Crystal; Symmetry; Case; Method; Result
NiSc; Pm-3m, no. 221; -; r²SCAN; square root of the Fermi-surface average of v_F² 6.26 10⁵ m/s
Li2KPS4; I-42m, no. 121; temperature: 300; Boltzmann equation in PET-MAD, on a structure that the potential relaxed and DFT didn't; "κ_C/(κ_P + κ_C) at 300 K (phonon BTE, ML potential) 8 %; four-phonon scattering fraction for heat-carrying phonons at 300 K (BTE, MLIP) 14 %; MLIP-BTE mean free path Λ_50 at 50% thermal conductivity accumulation at 300 K 18.4 nm"